* gaseous AlCl2(NHMe), name: dichloro(methylamido)aluminium: binary-encounter-Bethe (BEB) theory on G0W0 levels//ωB97X-D3(BJ) (remark: not checked against measurements) total ionisation cross section σ_ion for 10 eV electrons 0.0236 Å², total ionisation cross section σ_ion for 12 eV electrons 0.281 Å², total ionisation cross section σ_ion for 15 eV electrons 1.94 Å², total ionisation cross section σ_ion for 20 eV electrons 5.54 Å², total ionisation cross section σ_ion for 30 eV electrons 10.4 Å², total ionisation cross section σ_ion for 50 eV electrons 14.2 Å²
* bare β-Ga2O3(010), ordered monolayer of the thiol C8H18S (R-SH → RS* + H*, R = octyl, H* on a surface anion), molecular coverage 4.37 nm⁻², 3 per periodic cell: r2SCAN+rVV10 on rev-vdW-DF2 geometries (remark: not checked against measurements; the uncoated surface has a lower, rebuilt form) per-molecule reaction energy ΔEr (from the uncoated surface and gaseous reactant, ΔEr < 0 favorable) -2.72 eV
* substitutional Co on the W site with an adjacent H adatom in freestanding single-layer 2H-WSe2: rev-vdW-DF2 (remark: not checked against measurements) complex binding energy (neutral defects, positive means attraction) 2.03 eV
* Si3N4 on the polar faces of GaN, N atom (bonded to 3 Si at 1.74 to 1.87 Å; 3.5 Å from the defect's centre; 3.7 Å into the amorphous Si3N4 from the interface at the Ga face (0001) of GaN) at an N vacancy (charge -1; 5.3 Å into the amorphous Si3N4 from the interface at the N face (000-1) of GaN) in a stack: HSE06 ΔSCF (remark: atoms' shifts narrowly missed their lab check; one small model of the interface) ΔBE (N 1s, same atom, with defect minus without) -0.35 eV
* amorphous indium gallium zinc oxide with an atomic ratio of In:Ga:Zn = 10:1:1, O atom (bonded to 3 In; 3.95 Å from the defect) at interstitial H (charge -1; as H on metal; nearest metals In at 1.9 Å, In at 2.0 Å, Zn at 2.5 Å, In at 3.0 Å and In at 3.6 Å): LAK on r2SCAN geometries (remark: such values missed their lab check; a learned potential made the glass; usually not the lowest form at this charge) ¹⁷O NMR quadrupolar coupling parameter C_Q 4.53 MHz
* bilayer of H-MoSTe (S-Mo-Te from the bottom) on H-MoSTe (Te-Mo-S from the bottom) sliding from AbA BaB to AbA CbC stacking, stacking listed bottom to top, anions in uppercase: optB86b-vdW (remark: not checked against measurements; sensitive to the choice of valence shells) interlayer binding energy (in AbA CbC stacking) 25.51 meV/Å², sliding energy barrier from AbA CbC stacking 20.77 meV per unit cell, sliding barrier per area (out of AbA CbC stacking) 2.151 meV/Å², interlayer sliding barrier starting from the AbA BaB configuration 11.84 meV per unit cell, peak interlayer shear stress (out of AbA CbC stacking) 558 MPa
* amorphous In-Ga-Zn oxide (In:Ga:Zn = 5:1:6), In atom (bonded to 6 O; 3.94 Å from the defect) at an O vacancy with one H 2.0 Å away (charge -1; as H on metal; the missing O was bonded to 1 In, 1 Ga and 1 Zn; the metals nearest to the vacant site are Zn at 1.6 Å, Ga at 1.7 Å, In at 2.3 Å, Zn at 3.4 Å and In at 3.4 Å): r2SCAN (remark: such values missed their lab check, which had only other elements; a learned potential made the glass; it may ionize in a larger cell; metals trap two of the electrons, and in HSE06 such forms are almost never as stable as charge +1) ¹¹⁵In NMR quadrupolar coupling parameter C_Q 130 MHz, electric field gradient asymmetry parameter 0.52
* amorphous Ga-Zn oxide (Ga:Zn = 1:5), O atom (bonded to 1 Ga and 3 Zn; 3.40 Å from the defect) at an O vacancy holding one H (charge -1; as H on metal; the missing O was bonded to 1 Ga and 3 Zn; nearest metals Ga at 1.7 Å, Zn at 1.8 Å, Zn at 2.3 Å, Zn at 2.6 Å and Zn at 3.1 Å): HSE06 on r2SCAN geometries (remark: such values missed their lab check; a learned potential made the glass; it may ionize in a larger cell; metals trap two of the electrons, and in HSE06 such forms are almost never as stable as charge +1) ¹⁷O NMR quadrupolar coupling parameter C_Q 2.98 MHz